O(ads) on Ru(0001) predosed with O to 7.5 atoms per nm², 1.59 nm² cell; rev-vdW-DF2 (remark: this method missed its lab check on clean surfaces); formation energy (reference species: H$_2$O(g), H$_2$(g)): 0.10 eV